crystal; symmetry; theory; formation energy [eV/atom]
TlBeF3; Cmc21; r2SCAN; -2.91
HgTl3Bi; I4mm; r2SCAN+rVV10; -0.02
Nb2W3C3N2; Amm2; r2SCAN; -0.61
Zn2NbOCl6; C2/m; r2SCAN+rVV10; -1.69